Computed values

WC run on MgZn3Se4 (space group P3m1) (remark: doubtful: it includes the strain energy of another functional's geometry) finished: formation energy from the elements = -0.75 eV/atom
PBEsol run on MgHg4S5 (space group I-4m2) finished: mean atomic volume = 24.9 A^3/atom
AM05 run on LiPdGa2 (space group Fm-3m), +1.6% biaxial strain in the (001) plane finished: density of states within about 0.2 eV of the Fermi energy = 0.239 states/eV per atom, mean magnitude of the group velocity on the Fermi surface = 10.37 10⁵ m/s, E_strained − E_unstrained = 1.433 meV atom⁻¹, average in-plane normal stress (+ tensile, − compressive) = 0.887 GPa
AM05 run on GeSnO4 (space group Cmmm) finished: lowest q = 0 optical phonon frequency ν_opt (minus sign if imaginary) = 47.07 1/cm